Simulation summary

Q: What does DFT (PBEsol) give for In2Co6Mn3Sb (P-3m1) (remark: doubtful: it includes the strain energy of another functional's geometry)?
A: The enthalpy of formation is 0.00 eV/atom.

Q: What does SevenNet-l3i5 (machine-learned potential) give for NbTaLi2O6 (R3)?
A: The enthalpy of formation is -2.59 eV/atom.

Q: What does DFT (PBE) give for HgCsIBr2 (P4/mmm)?
A: The enthalpy of formation is -1.00 eV/atom.

Task: estimate the rSCAN result for Al3VO6 (R3) (remark: doubtful: it includes the strain energy of another functional's geometry).
Answer: enthalpy of formation -3.17 eV/atom

Q: What does PET-OMAD-S (machine-learned potential) give for Ca6As3Br2Cl (P31m)?
A: The enthalpy of formation is -1.61 eV/atom.

Q: What does r2SCAN meta-GGA give for TiSiO4 (F-43m) (remark: doubtful: it includes the strain energy of another functional's geometry)?
A: The enthalpy of formation is -3.12 eV/atom.

Task: estimate the DFT (PBE) result for MoTaGe2Si2 (Amm2).
Answer: enthalpy of formation -0.26 eV/atom

Task: estimate the PBE+D4 result for LiNa7O4 (C2/m) (remark: doubtful: it includes the strain energy of another functional's geometry).
Answer: enthalpy of formation -1.21 eV/atom

Task: estimate the r2SCAN meta-GGA result for V2Sr3O8 (R-3m).
Answer: enthalpy of formation -3.13 eV/atom

Task: estimate the DFT (PBE) result for GaAlS3 (C2/m).
Answer: enthalpy of formation -0.83 eV/atom

Q: What does MACE-MPA-0 (machine-learned potential) give for SnAuDy (P6_3mc)?
A: The enthalpy of formation is -0.83 eV/atom.

Task: estimate the PBE+D3(BJ) result for Ti2SSe3 (P3m1).
Answer: enthalpy of formation -1.20 eV/atom

Task: estimate the PBE+D3(BJ) result for SnCdO2 (P4mm).
Answer: enthalpy of formation -1.02 eV/atom

Task: estimate the DFT-LDA result for ReMoW2S8 (P-6m2) (remark: doubtful: it includes the strain energy of another functional's geometry).
Answer: enthalpy of formation -0.89 eV/atom

Q: What does DFT-LDA give for NbTaN (P4/nmm) (remark: doubtful: it includes the strain energy of another functional's geometry)?
A: The enthalpy of formation is -1.00 eV/atom.

Task: estimate the PBEsol+D3(BJ) result for CaBaC2O6 (R-3m).
Answer: enthalpy of formation -2.41 eV/atom

Task: estimate the DFT-LDA result for Hg3CoO4 (Cm) (remark: doubtful: it includes the strain energy of another functional's geometry).
Answer: enthalpy of formation -0.65 eV/atom

Task: estimate the r2SCAN meta-GGA result for ZnMg3O4 (P-6m2).
Answer: enthalpy of formation -2.63 eV/atom

Task: estimate the PET-OMAD-S (machine-learned potential) result for CdPbTe2 (Cm).
Answer: enthalpy of formation -0.31 eV/atom

Task: estimate the DFT (PBE) result for Pb2HfTiO6 (R3m).
Answer: enthalpy of formation -2.44 eV/atom

Task: estimate the DFT (PBE) result for Sb2GaP2As (P3m1).
Answer: enthalpy of formation 0.09 eV/atom

Task: estimate the DFT (PBE) result for Pb2GeSe3 (P-3m1) (remark: doubtful: it includes the strain energy of another functional's geometry).
Answer: enthalpy of formation -0.41 eV/atom

Task: estimate the PBE+U result for IrEuGe (Pnma).
Answer: enthalpy of formation -0.56 eV/atom

Task: estimate the PET-MAD-S 1.6+D3(BJ) (machine-learned potential) result for GeSSe (P3m1).
Answer: enthalpy of formation -0.26 eV/atom

Q: What does DFT (PBEsol) give for TiMoSi2 (R-3m)?
A: The enthalpy of formation is -0.18 eV/atom.

Task: estimate the MACE-MPA-0 (machine-learned potential) result for Eu3Pt4In4 (I-43m).
Answer: enthalpy of formation -0.66 eV/atom

Task: estimate the MACE-MPA-0 (machine-learned potential) result for AlTaCSi (R3m).
Answer: enthalpy of formation -0.17 eV/atom

Q: What does PET-OMat-S (machine-learned potential) give for Zr3HfS8 (I-42m)?
A: The enthalpy of formation is -1.34 eV/atom.

Q: What does DFT (PBEsol) give for In3CuNi (P3m1) (remark: doubtful: it includes the strain energy of another functional's geometry)?
A: The enthalpy of formation is -0.10 eV/atom.

Q: What does DFT (PBEsol) give for MnCdSSe (Cm)?
A: The enthalpy of formation is -0.45 eV/atom.

Q: What does vdW-DF-cx give for MnPbCl6 (Pmma) (remark: doubtful: it includes the strain energy of another functional's geometry)?
A: The enthalpy of formation is -0.89 eV/atom.

Task: estimate the PET-OMat-S (machine-learned potential) result for Sn8AuNi (C222).
Answer: enthalpy of formation -0.10 eV/atom